{"formula": "Nb5Sb4", "sg": "I4/m, #87", "xc": "DFT-r2SCAN", "density [g/cm³]": 8.18, "energy above competing phases [meV/atom]": -24, "cohesive energy [eV/atom]": 5.07, "states at Fermi level [per eV per atom]": 0.46, "expt.": "density = 8.17 g/cm³"}
{"formula": "Ni6Dy3Si2", "sg": "Im-3m, #229", "xc": "DFT-r2SCAN", "density [g/cm³]": 9.04, "energy above competing phases [meV/atom]": -13, "states at Fermi level [per eV per atom]": 0.26}
{"formula": "orthorhombic BaGe2", "xc": "r2SCAN+rVV10", "density [g/cm³]": 5.22, "energy above competing phases [meV/atom]": -48, "cohesive energy [eV/atom]": 4.09, "expt.": "density = 5.14 g/cm³ (orthorhombic BaSi2 type)"}
{"formula": "MgGa2SnN4", "sg": "Pmn21", "xc": "r2SCAN+rVV10", "density [g/cm³]": 5.62, "energy above competing phases [meV/atom]": 21, "cohesive energy [eV/atom]": 4.43}
{"formula": "Ti5O", "sg": "C2/c, #15", "xc": "DFT-r2SCAN", "density [g/cm³]": 4.75, "energy above competing phases [meV/atom]": 12, "cohesive energy [eV/atom]": 5.39, "states at Fermi level [per eV per atom]": 0.64}
{"formula": "HfMnGe", "sg": "Pnma", "xc": "DFT-r2SCAN", "density [g/cm³]": 10.27, "energy above competing phases [meV/atom]": 9, "cohesive energy [eV/atom]": 5.11, "states at Fermi level [per eV per atom]": 0.26}
{"formula": "Ti9ScN9", "sg": "P-1, #2", "xc": "DFT-r2SCAN", "density [g/cm³]": 5.19, "energy above competing phases [meV/atom]": 18, "cohesive energy [eV/atom]": 6.60, "states at Fermi level [per eV per atom]": 0.40}
{"formula": "Ga4Co3Li", "sg": "Pmmm, #47", "xc": "DFT-r2SCAN", "density [g/cm³]": 7.92, "energy above competing phases [meV/atom]": 57, "cohesive energy [eV/atom]": 3.57, "states at Fermi level [per eV per atom]": 0.34}
{"formula": "Fe3Al", "sg": "Fm-3m", "xc": "DFT-r2SCAN", "density [g/cm³]": 6.67, "energy above competing phases [meV/atom]": 46, "cohesive energy [eV/atom]": 4.54, "states at Fermi level [per eV per atom]": 1.13, "expt.": "density = 6.7 g/cm³"}
{"formula": "V5Se4", "sg": "C2/m", "xc": "DFT-r2SCAN", "density [g/cm³]": 5.73, "energy above competing phases [meV/atom]": 63, "cohesive energy [eV/atom]": 4.60, "states at Fermi level [per eV per atom]": 0.02}
{"formula": "Cs2GeO2Se", "sg": "P2_1/m, #11", "xc": "r2SCAN+rVV10", "density [g/cm³]": 4.24, "energy above competing phases [meV/atom]": 56, "cohesive energy [eV/atom]": 3.97}
{"formula": "CoZn3", "sg": "P63/mmc", "xc": "DFT-r2SCAN", "density [g/cm³]": 8.27, "energy above competing phases [meV/atom]": 58, "cohesive energy [eV/atom]": 2.29, "states at Fermi level [per eV per atom]": 0.40}